With rev-vdW-DF2//r2SCAN+rVV10, we obtain for the reaction O-H* + TiCp(NMe2)3 → O-Ti(C5H5)(NMe2)2* + HNMe2 (first ligand exchange) on SiO2(101) (α-cristobalite, 4.9 single silanols/nm²) (calculated in a cell of 1.63 square nanometers) (remark: not checked against measurements) an adsorption energy before reaction (negative if bound) of -0.97 eV, a reaction energy (from the separated reactants to the separated products) of -1.38 eV, a reaction energy (from the separated reactants to the separated products, at the best site found) of -1.50 eV and a reaction energy (from the separated reactants to the adsorbed products, before desorption) of -1.11 eV.

Calculations on the etch step Cl2(g) → Cl (held as an anion, near the surface but with no covalent bond to it) + Cl (on the site's own Si and its neighbour Si), with the surface's Si-Si (the named bond) parted (the first reaction of Cl2 near the Si-Si dimer bond of (*Si)2(*SiCl)SiCl; biaxially strained by -2%) on Si(100)-(2×1):Cl with one Cl per dimer atom (computational cell spanning 1.14 nm² in the surface plane) with HSE06-D3(BJ)//r2SCAN+rVV10 with a ωB97M-V cluster correction (remark: not checked against measurements) yield an adsorption energy before reaction (negative if bound) of -0.16 eV and a reaction energy (from the separated reactants to the product) of 0.29 eV.

Calculations on the etch step (*Ge)2(*GeF)GeF + F2(g) → (*Ge)(*GeF)GeF2 + *GeF (F2 breaking the Ge-Ge back bond) on Ge(100)-(2×1), with one F on each dimer atom (1.28 nm² cell) with rev-vdW-DF2//r2SCAN+rVV10 (remark: not checked against measurements) yield an adsorption energy before reaction (negative if bound) of -0.19 eV and a reaction energy (from the separated reactants to the product) of -5.49 eV.